Computed values

Compound; System; Method; Remark; Result
(101) surface of α-cristobalite SiO2 with NH2 at a coverage of 4.9 nm⁻²; "surface O atom (bonded to 2 Si; 1.4 Å below the surface's top heavy atom; one of 4 alike)"; r2SCAN ΔSCF on r2SCAN+rVV10 geometries; "its lab check passed, but had no case like this; one of several forms of this termination; the surface is metastable, as it has a lower form"; "O 1s ionization potential (IP, relative to vacuum, aligned to one experimental line) 536.55 eV; O 1s core-level shift with respect to the substrate line 0.20 eV; initial-state contribution to the O 1s core-level shift relative to the substrate peak 0.09 eV; final-state (screening) contribution to the O 1s binding energy shift from the substrate line 0.11 eV"
hydroxylated (-111) surface of monoclinic HfO2 with 2.3 terminal and 2.3 bridging OH groups per nm²; "surface O atom (bonded to H and Hf, and to Hf of the adsorbate; 0.1 Å above the adsorbate-free surface's top heavy atom) beside the adsorbed product of the step O-H* + HfBr4 → O-HfBr3* + HBr, coverage 0.76 per nm²"; PBEsol ΔSCF on r2SCAN+rVV10 geometries; "its lab check passed, but had no case like this; the product may have lower forms"; "O 1s binding energy (referenced to the vacuum level of the adsorbate-free surface, calibrated to one measured line) 537.13 eV; O 1s core-level shift with respect to the substrate line 1.79 eV"
Al2O3(0001) (α phase, clean surface); "surface O atom (bonded to 2 Al, and to Si of the adsorbate; 0.2 Å above the adsorbate-free surface's top heavy atom) beside intact adsorbed trisilylamine, coverage 0.73 per nm²"; r2SCAN ΔSCF on r2SCAN+rVV10 geometries; "its lab check passed, but had no case like this; at best metastable, as a reacted form is lower"; "O 1s binding energy (referenced to the vacuum level of the adsorbate-free surface, calibrated to one measured line) 537.09 eV; O 1s core-level shift with respect to the substrate line 1.75 eV; initial-state contribution to the O 1s core-level shift relative to the substrate peak 1.64 eV; final-state (screening) contribution to the O 1s binding energy shift from the substrate line 0.11 eV"